Calculated properties

IrAg₂Zn₈ (Immm, orthorhombic) | r2SCAN+SOC | electronic density of states near the Fermi level (within about 0.4 eV): 0.245 states/eV per atom
LaScGa₂ (Fm3̄m, cubic), neutral point defect V_Ga, 32-atom supercell | r2SCAN+D3(BJ)+SOC | electronic density of states near the Fermi level (within about 0.4 eV): 0.591 states/eV per atom
LaAl (Cmcm, orthorhombic) | r2SCAN+SOC | electronic density of states near the Fermi level (within about 0.4 eV): 0.602 states/eV per atom
beta-CeZnPO | PBEsol | electronic density of states near the Fermi level (within about 0.4 eV): 1.549 states/eV per atom | DOS spin polarization near EF: 71.32 % | largest atomic spin magnetic moment: 0.753 μ_B
AuTlSb (Pna21), neutral Au vacancy (site 2 of 2), 24-atom cell | PBEsol | electronic density of states near the Fermi level (within about 0.4 eV): 0.362 states/eV per atom
ZrV₂B₂ (I4/mmm, tetragonal) | PBEsol | electronic density of states near the Fermi level (within about 0.4 eV): 0.517 states/eV per atom
IrSn (P3̄m1, trigonal), point defect Hf_Sn, 1 of 18 replaced | PBEsol | electronic density of states near the Fermi level (within about 0.4 eV): 0.445 states/eV per atom
PdAg₃ (Pmmn, orthorhombic), neutral point defect Pd_Ag (site 2 of 2), 32-atom supercell | r²SCAN | electronic density of states near the Fermi level (within about 0.4 eV): 0.263 states/eV per atom